DFT results

formula  space group  case  functional  remark  formation enthalpy [eV]
In3Ga2AlP6  P3m1  neutral Ga-on-In antisite (site 3 of 3), 36-atom cell, from the pure elements  PET-OMat-S+D3(BJ) (machine-learned potential)  -  -0.5
MgZn2S3  R3m, #160  neutral vacant sulfur site (next to 1 Mg and 3 Zn), 24-atom supercell, elemental reference states  PBEsol  -  3.9
ordered Sn0.25Si0.75O2  C2, #5  neutral vacant silicon site (site 2 of 2), 24-atom supercell, elemental reference states  PBEsol  -  16.0
Sr2BN2Br  R-3m, #166  neutral vacant strontium site, 24-atom supercell, elemental reference states  PBEsol  -  6.6
HfTi3Si4  Pm  neutral Si vacancy (site 1 of 4), 32-atom cell, from the pure elements  PBEsol  -  3.0
ordered Mg0.5Zn0.5O  P3m1, #156  neutral magnesium interstitial, +2% biaxial (0001) strain, 36-atom supercell, elemental reference states  r2SCAN+D3(BJ)  -  2.6
ordered NbWS3.5Se0.5  P3m1, #156  neutral vacant sulfur site (site 4 of 7), 36-atom supercell, elemental reference states  PET-MAD-S 1.6 (machine-learned potential)  doubtful: it includes the strain energy of another functional's geometry  3.6
ZrSnS3Se  P3m1, #156  neutral sulfur interstitial, 24-atom supercell, elemental reference states  MS2  doubtful: it includes the strain energy of another functional's geometry  1.2
ordered Ta0.5Nb0.5SSe  -  neutral vacant tantalum site in a sheet, 36-atom supercell, elemental reference states  PBE  doubtful: it includes the strain energy of another functional's geometry  3.8
Zn5SSe2Te2  Cm  neutral Se-on-Te antisite (site 1 of 2), 30-atom cell, from the pure elements  WC  doubtful: it includes the strain energy of another functional's geometry  -0.9
RuCuAl4  P4/mmm, #123  neutral interstitial carbon, 24-atom supercell, elemental reference states  PET-MAD-S 1.6 (machine-learned potential)  -  0.7
GaScO3  R32, #155  neutral vacant scandium site, 40-atom supercell, elemental reference states  PET-OMat-S (machine-learned potential)  -  12.2